Calculated properties

* CuO [Cc]: r2SCAN+U total magnetic moment per atom 0.00 μ_B/atom
* Ca₂CuO₃ [Immm]: r2SCAN+U total magnetic moment per atom 0.00 μ_B/atom
* GaMo₃N₅ [Pna2₁]: r2SCAN+rVV10 total magnetic moment per atom 0.00 μ_B/atom
* ordered In₀.₅GaAl₀.₅O₃ [P-1]: r2SCAN total magnetic moment per atom 0.00 μ_B/atom
* La₂NiSnS₆ [P2₁/m]: r2SCAN+rVV10 (remark: the magnetic order is undecided) total magnetic moment per atom 0.18 μ_B/atom
* KNaTiF6 [P4/nmm]: r2SCAN total magnetic moment per atom 0.00 μ_B/atom
* Zn₂C [Pn-3m]: r2SCAN+rVV10 total magnetic moment per atom 0.00 μ_B/atom
* Zn₂Sc₂S₅ [Cc]: r2SCAN+rVV10 total magnetic moment per atom 0.00 μ_B/atom
* BiAuHfTe4 [Cm]: r2SCAN+rVV10 total magnetic moment per atom 0.00 μ_B/atom
* Cu3ZrO4 [C2/c]: r2SCAN total magnetic moment per atom 0.00 μ_B/atom
* CuRu₂OI₆ [P-1]: r2SCAN+rVV10 total magnetic moment per atom 0.02 μ_B/atom
* VNi5Si3 [Pnma]: r2SCAN total magnetic moment per atom 0.00 μ_B/atom
* LuFe₁₀Si₂ [Immm]: r2SCAN total magnetic moment per atom 1.85 μ_B/atom
* NiCoScF7 [C2221]: r2SCAN+U total magnetic moment per atom 0.00 μ_B/atom
* YNiCoO₄ [Pnma]: r2SCAN+U total magnetic moment per atom 0.00 μ_B/atom
* TbInZrS₅ [P-1]: r2SCAN+rVV10 (remark: 4f moments left out) total magnetic moment per atom 0.00 μ_B/atom
* BaMn₃Se₄ [P6₅22]: r2SCAN total magnetic moment per atom 0.00 μ_B/atom
* CaIrO3F [Pbcn]: r2SCAN total magnetic moment per atom 0.00 μ_B/atom
* Ti₆MnC₆N [R-3]: r2SCAN total magnetic moment per atom 0.00 μ_B/atom
* Sr₃O₂ [P4/nmm]: r2SCAN (remark: the magnetic order is undecided) total magnetic moment per atom 0.02 μ_B/atom
* ZnSc2O4 [Fd-3m]: r2SCAN total magnetic moment per atom 0.00 μ_B/atom
* Ho₄Ga₂AlSi₂ [Amm2]: r2SCAN (remark: 4f moments left out; the magnetic order is undecided) total magnetic moment per atom 0.04 μ_B/atom
* Mn₂Te₂Se [C2/m]: HSE06+D3 (remark: the magnetic order is undecided) total magnetic moment per atom 0.06 μ_B/atom
* K₂Nd₂OTe₂ [I4/mmm]: r2SCAN (remark: 4f moments left out; the magnetic order is undecided) total magnetic moment per atom 0.09 μ_B/atom